DFT results

α-quartz SiO2(10-10) with 7.6 vicinal silanols per nm², band of the bend of OH bonded to Si (6 modes per cell) at the reacting site before the step O-H* + HfCl4 → O-HfCl3* + HCl, 1.3 nm² cell / DFT (PBEsol) (remark: such values missed their lab check in r2SCAN+rVV10) / harmonic freq. (intensity-weighted avg.): 1047 1/cm
holmium-doped HfO2, antipolar orthorhombic phase (Pbca), 12.5% of cation sites doped, 3.12% of oxygen sites vacant as compensation, relaxed lattice parameters and positions (zero stress), one Hf28Ho4O62 SQS, no configurational averaging / r2SCAN+rVV10 (remark: not checked against measurements) / min(apc, bpc, cpc): 5.040 Å / pseudocubic lattice parameter bpc, with apc ≤ bpc ≤ cpc: 5.108 Å / largest of the three pseudocubic cell lengths: 5.243 Å
amorphous Na2Si2O5, one N2 molecule, at one cell's lowest site, centred 1.07 Å from the nearest atom of the undisturbed glass, closest contact N to Na 2.51 Å, at rest / r2SCAN+rVV10 (remark: a learned potential made the glass; bonds of the glass change) / QTAIM charge of the molecule: -0.08 e / separation of the bonded atoms in the molecule: 1.113 Å / maximum atomic displacement of the glass: 2.49 Å / glass deformation energy E_def: 0.22 eV / residual E_strain (gas removed): 0.04 eV
magnesia in Fm-3m, #225, (N_O–F_O) defect complex, charge +1, spin 1/2, about C2 symmetry, nucleus: N with 6 Mg at 2.10 to 2.17 Å, part of the defect and with the most spin / DD-PBE0 on HSE06 geometries / a_iso(¹⁴N): 11.7 MHz / nitrogen-14 anisotropic hyperfine parameter (A∥ − a)/2: 36.1 MHz / ¹⁴N nuclear quadrupole coupling constant: 6.96 MHz / site spin magnetisation (Voronoi-cell integration): 0.802 electrons
monoclinic zirconium oxide in P21/c, #14, point defect Cl_O, O site in a shell of 3 Zr, mean radius 2.09 Å, charge states +1 and 0 with net moments of 0 μB and 1 μB respectively / DD-r2SCAN (remark: such values missed their lab check) / E_abs for electron photoemission to the conduction band from q = 0 (vertical): 1.65 eV
carbon in Fd-3m, #227, oxygen interstitial at the 90° Shockley partial, Burgers vector 1/6⟨112⟩, line along ⟨110⟩, glide plane (111), core structure: glide set, with the double-period reconstruction, one defect per 10.1 Å of line / DFT (r2SCAN) / nearest-neighbor distance of O in bulk, q = 0: 1.27 Å / net charge on the oxygen atom from Löwdin population analysis, for the bulk defect with total charge 0: -0.30 e / relaxation volume in the bulk, charge state 0: 10.0 Å3
silicon carbide in P63mc, #186, C-site Cl impurity at the basal 90° Shockley partial dislocation with Si core, 4H polytype, Burgers vector 1/3⟨1-100⟩, line along ⟨11-20⟩, glide plane (0001), core structure: glide set, with the single-period reconstruction, one defect per 12.3 Å of line / HSE06 on r2SCAN geometries (remark: the same calculation in r2SCAN missed its lab check in Si; an electronic state is unsure) / dislocation binding energy for a Fermi level 0.76 eV above the valence band maximum, positive if attractive: 1.40 eV / dislocation binding energy for a Fermi level 2.61 eV above the valence band maximum, positive if attractive: 2.55 eV
the second intermediate in the aqueous cleavage of the Al-Sb bond of Al(OH)2(H2O)-SbH2 (a cluster model of AlSb) by HF, 3 further explicit waters, etchant at 1 mol/L, a path on which the metal first binds the new group; at this point: with the bond broken and a new group other than water on the metal / ωB97M-V/SMD//B3LYP-D4 / Wiberg bond index of the newly formed Al–F bond: 0.48
HCOOH(ads) → HCOO(ads) + H(ads) on chd-precovered (1.2 nm⁻²) Ru(10-15), 1.69 nm² cell, chd: 1,3-cyclohexadiene / harmonic transition-state theory on rev-vdW-DF2 (remark: this method missed its lab check on clean surfaces' barriers; any barrier to entering the layer is left out) / base-10 logarithm of the reaction probability per incident gas molecule at 300 °C, if not blocked by the layer: 0.0
m-hafnium dioxide, (Y_Hf–Ti_Hf) defect complex, charge 0, spin 1/2, about C1 symmetry, nucleus: O with 3 Hf at 2.05 to 2.13 Å, 2.72 Å from the atom with the most spin / hybrid DFT (HSE06) (remark: a lower, rearranged state exists) / p-orbital spin population in the atom's PAW sphere: 0.022 electrons
initially bare NbN(100), after replacing 5.2 N per nm² by 3 F each, 0.78 nm² cell / r2SCAN+rVV10 (remark: a rebuilt layer, which a real surface needn't reach; from a provisional projection; the slab may be too thin) / average ICOHP of the intact Nb–N back bonds before surface modification (lifted surface Nb bonded to 5 added F): -3.66 eV / mean ICOHP after surface treatment for the intact niobium–nitrogen back bonds of a lifted surface Nb attached to 5 added F: -5.76 eV
rhombohedral yttrium oxyfluoride in R-3m, #166, point defect Ni_i / hybrid DFT (HSE06) (remark: a lower state may be missing; this method missed its lab check on levels) / no-phonon line energy for electron trapping by the defect in charge state +2: 3.94 eV / reorganisation energy λ for electron capture by a centre of charge +2: 1.69 eV / luminescence band maximum for radiative capture of an electron by the defect with charge +2: 2.26 eV / emission linewidth at 300 K for electron capture by the +2 charge state: 0.79 eV
the gas-phase protolysis Ir(acac)(cod) + (CH3)3CNH2 → Ir((CH3)3CNH)(cod) + Hacac, Hacac: acetylacetone (enol), acac: acetylacetonate, cod: 1,5-cyclooctadiene / ωB97X-D3(BJ) / change in entropy from reactants to products at 298 K and 1 bar: 14.4 J/(mol K) / ΔZPE_rxn: -5.8 kJ/mol
wurtzite GaN in which Ca replaces 18.8% of the cations and 6.25% of the N sites are left vacant for charge compensation, relaxed lattice parameters and positions (zero stress), one Ga39Ca9N45 SQS, no configurational averaging / hybrid DFT (HSE06) (remark: the same calculation in r2SCAN+rVV10 missed its lab check) / ε∞ (E ⊥ c): 5.38 / ε∞ parallel to c: 5.43
TiO2 in P42/mnm, cleavage on the (001) plane, rutile-type structure, cut between atomic planes 1.48 Å apart, with Ti and O outermost on both sides / PBEsol on rescaled r2SCAN geometries (remark: not checked against measurements; may depend on the slab's thickness) / work of cleavage into two relaxed (1×1) surfaces: 2.98 J m-2
ZB gallium(III) arsenide, (V_As–Te_As) defect complex, ground-state configuration along the migration path / DFT (PBEsol) (remark: a rival form or path lies close; the same calculation in r2SCAN missed its lab check) / minimum principal component of the elastic dipole tensor, charge state -2, Fermi level at the valence band maximum (positive for expansion): -10.0 eV / middle of the three eigenvalues of the elastic dipole P, charge state q = -2, Fermi level pinned at the VBM, P > 0 for expansion: 1.5 eV / most positive principal value of the elastic dipole tensor for charge state -2, Fermi level pinned at the VBM (positive for an expansive defect): 2.2 eV
amorphous indium zinc oxide with an atomic In:Zn ratio of 2:1, hydroxyl's O at interstitial H (charge -1; with two electrons trapped on metals) / DFT (r2SCAN) (remark: such values missed their lab check; a learned potential made the glass; most sites may ionize in a larger cell; some sites aren't minima in HSE06; most sites include a lasting rearrangement of the glass; most sites are probably less stable than at charge +1) / mean ¹⁷O abs(C_Q), 6 sites bonded to 3 In: 4.98 MHz / ¹⁷O C_Q magnitude (mean of the 3 sites with 1 In and 1 Zn neighbors): 4.70 MHz / ¹⁷O C_Q magnitude (mean of the 9 sites with 1 In and 2 Zn neighbors): 5.76 MHz
wurtzite-type AlN with calcium substituted on 16.7% and titanium on 16.7% of the cation sites, (0001) film, -2% biaxial strain, one Al32Ca8Ti8N48 SQS / DFT (PBEsol) (remark: the same calculation in HSE06 missed its lab check) / calculated band gap (counting any defect levels): 1.36 eV
the reaction Al(C2H5)(Cp)* → Al(C2H5)* + (Cp)* on Al-terminated NiAl(100) / harmonic transition-state theory on RPBE//rev-vdW-DF2 (remark: an adsorbate's ring lies on the surface, and has nearly left its metal) / lg(k_fwd/s⁻¹) at 200 °C: 10.0 / lg(k_fwd/s⁻¹) at 300 °C: 10.6 / lg(k_fwd/s⁻¹) at 400 °C: 11.0
Zn occupying an interfacial Si site in the coincidence-matched Si-terminated CoSi2(111)/β-Si3N4(0001) heterostructure, 1 solute per 0.49 nm², 4:1 surface unit cell match, twist angle 0°, Si3N4 strain -1.2% and -1.2% / DFT (PBEsol) (remark: not checked against measurements; an idealized interface, with no sites tried inside the Si3N4; depends on the coverage, as the cell is narrow) / segregation energy at the most stable site, relative to a substitutional site in bulk CoSi2 (negative = favorable segregation): -0.27 eV
gas-phase formation of WH4Cl2 and HCl from WH3Cl3 and H2 by protonolysis / transition-state theory with Eckart tunneling on ωB97M-V//ωB97X-D3(BJ) (remark: this method missed its lab check on rates; a lower saddle may exist) / common logarithm of the high-pressure limiting rate coefficient in cm³ molecule⁻¹ s⁻¹ at 100 °C: -29.6 / common logarithm of the high-pressure limiting rate coefficient in cm³ molecule⁻¹ s⁻¹ at 200 °C: -25.8 / common logarithm of the high-pressure limiting rate coefficient in cm³ molecule⁻¹ s⁻¹ at 300 °C: -23.3 / common logarithm of the high-pressure limiting rate coefficient in cm³ molecule⁻¹ s⁻¹ at 400 °C: -21.5
HCOOH* dissociation to HCOO* and H* on the Rh(211) surface with 1.7 preadsorbed EtCp ligands per nm², simulation cell of 1.78 nm² in the surface plane / RPBE//rev-vdW-DF2 / activation barrier relative to the adsorbed reactant: 0.33 eV / transition-state energy relative to the separately adsorbed products: 1.24 eV
amorphous Ga-Zn oxide (Ga:Zn = 1:5), O atom (neighbours Zn at 2.01 Å (which has 4 O), Zn at 2.01 Å (4 O), Zn at 2.02 Å (4 O), Zn at 2.06 Å (4 O)), defect-free, quenched sample 4 / DFT (r2SCAN) (remark: not checked against measurements; a learned potential made the glass) / initial-state O 1s core-level shift (CLS) from the mean O binding energy in the defect-free film: 0.26 eV
Ge(100)-2×1 with the dangling bond of every dimer atom saturated by one Cl, etch step (*Ge)2GeCl2 + H2O(g) → (*Ge)GeCl2(OH) + *GeH (H2O breaking the Ge-Ge back bond; once the site has reacted with 1 Cl2), periodic slab with a lateral area of 1.28 nm² / r2SCAN+rVV10 (remark: this method missed its lab check on barriers; a higher saddle may lie on the way; includes the strain of a crowded layer; the saddle covers only a later part of the step; the saddle covers only part of the step) / ΔE‡_rev: 0.68 eV